Calculated properties

Task: estimate the r2SCAN meta-GGA result for V₄CrRh (No. 129).
Answer: volume 13.1 Å³/atom